At the r2SCAN+rVV10 level, C₁₀H₁₁F₃O₂S [P2₁, monoclinic] shows a formation energy from the elements of -0.45 eV atom⁻¹.